r²SCAN on r²SCAN+rVV10 geometries gives 2H-MoS2:Re (P63/mmc, [Re] = 3.7×10²⁰ cm⁻³, 2% of Mo sites) (bulk layered crystal, periodic array of neutral dopants, at the undoped r2SCAN+rVV10 lattice, no spin-orbit coupling) (remark: the same calculation in HSE06 missed its lab check) a computed dopant-induced band-gap change ΔEg between host-derived band edges of -0.013 eV.
TASK on r²SCAN geometries gives Si3Ge:Pb (P-4m2, 12.5% of Ge sites, [Pb] = 1.5×10²¹ cm⁻³) (ordered alloy, periodic array of neutral dopants, at the undoped r2SCAN lattice, no spin-orbit coupling) (remark: the same calculation in HSE06 missed its lab check) a computed dopant-induced band-gap change ΔEg between host-derived band edges of -0.241 eV.
HSE06 on r²SCAN geometries gives rutile GeO2 (P42/mnm) with a 3.12% H fraction on the O sublattice (2.2×10²¹ cm⁻³) (periodic array of neutral dopants, at the undoped r2SCAN lattice, no spin-orbit coupling) (remark: this method missed its lab check; dopant states pin the Fermi level, so the carrier count is an estimate) a computed dopant-induced band-gap change ΔEg between host-derived band edges of 0.331 eV.
TASK on r²SCAN geometries predicts that α-Ga2O3 (R-3c) with Hf/(Hf+Ga) = 3.12% (1.3×10²¹ cm⁻³) (periodic array of neutral dopants, at the undoped r2SCAN lattice, no spin-orbit coupling) (remark: the same calculation in HSE06 missed its lab check) has a computed dopant-induced band-gap change ΔEg between host-derived band edges of 0.092 eV.
LAK on r²SCAN geometries predicts that Si3Ge (P-4m2) with Bi on 0.521% of the Si sites (1.9×10²⁰ cm⁻³) (ordered alloy, periodic array of neutral dopants, site beside 2 Si and 2 Ge, at the undoped r2SCAN lattice, site symmetry mm2, no spin-orbit coupling) (remark: the same calculation in HSE06 missed its lab check; another form is close in energy, and other methods may prefer it) has a computed dopant-induced band-gap change ΔEg between host-derived band edges of -0.011 eV.
LAK on r²SCAN geometries predicts that cubic SrTiO3 (Pm-3m) with a 4.17% F fraction on the O sublattice (2.1×10²¹ cm⁻³) (periodic array of neutral dopants, at the undoped r2SCAN lattice, no spin-orbit coupling) (remark: the same calculation in HSE06 missed its lab check; forms that distort the whole host were lower) has a computed dopant-induced band-gap change ΔEg between host-derived band edges of 0.216 eV.
LAK on r²SCAN geometries predicts that InAlP2 (P-4m2) with Be on 12.5% of the Al sites (1.4×10²¹ cm⁻³) (ordered alloy, periodic array of neutral dopants, at the undoped r2SCAN lattice, no spin-orbit coupling) (remark: the same calculation in HSE06 missed its lab check) has a computed dopant-induced band-gap change ΔEg between host-derived band edges of -0.012 eV.
TASK on r²SCAN geometries predicts that α-Ga2O3 (R-3c) with Zr/(Zr+Ga) = 3.12% (1.3×10²¹ cm⁻³) (periodic array of neutral dopants, at the undoped r2SCAN lattice, no spin-orbit coupling) (remark: the same calculation in HSE06 missed its lab check) has a computed dopant-induced band-gap change ΔEg between host-derived band edges of 0.109 eV.
TASK on r²SCAN geometries gives the 4H polytype of SiC (P6₃mc) with oxygen substituted for 2.78% of its carbon atoms (1.3×10²¹ dopants per cm³) (periodic array of neutral dopants, site beside 4 Si (quasi-cubic), at the undoped r2SCAN lattice, site symmetry m, no spin-orbit coupling) (remark: not checked against measurements; another form is close in energy, and other methods may prefer it; other states lie between the host-like edges) a computed dopant-induced band-gap change ΔEg between host-derived band edges of 0.066 eV.
TASK on r²SCAN geometries gives crystalline germanium (Fd-3m) with 3.4×10²⁰ cm⁻³ of zinc impurities occupying 0.781% of the lattice sites (periodic array of neutral dopants, at the undoped r2SCAN lattice, no spin-orbit coupling, conduction band edge taken at L) (remark: the same calculation in HSE06 missed its lab check; the band edge that is followed isn't the host's outermost in this method) a computed dopant-induced band-gap change ΔEg between host-derived band edges of -0.097 eV.
TASK on r²SCAN+rVV10 geometries predicts that P-3m1 HfS2 doped with 3.1×10^20 cm^-3 N on S sites (1.04% substitution) (bulk layered crystal, periodic array of neutral dopants, at the undoped r2SCAN+rVV10 lattice, no spin-orbit coupling) (remark: the same calculation in HSE06 missed its lab check) has a computed dopant-induced band-gap change ΔEg between host-derived band edges of 0.012 eV.
HSE06 on r²SCAN geometries gives GaP (F-43m) with Ge on 6.25% of the P sites (1.5×10²¹ cm⁻³) (periodic array of neutral dopants, at the undoped r2SCAN lattice, no spin-orbit coupling) (remark: this method missed its lab check) a computed dopant-induced band-gap change ΔEg between host-derived band edges of -0.268 eV.